| formula | space group | system | method | remark | surface energy γ [J/m²] |
|---|---|---|---|---|---|
| Zr4IrPt | P4/mcc, No. 124 | (101) slab, 8.4 Å thick layer | SG4 | doubtful: it includes the strain energy of another functional's geometry | 2.0 |
| VMo2 | I4/mmm, No. 139 | (001) slab, 18.4 Å thick layer | DFT-HSE06 | doubtful: it includes the strain energy of another functional's geometry | 4.1 |
| PtPdTe4 | C2/m | (110) surface, 11.9 Å film | DFT-r2SCAN | - | 0.7 |
| SrZrPI | R3m, No. 160 | (11-20) slab, 8.1 Å thick layer | DFT-r2SCAN | - | 0.6 |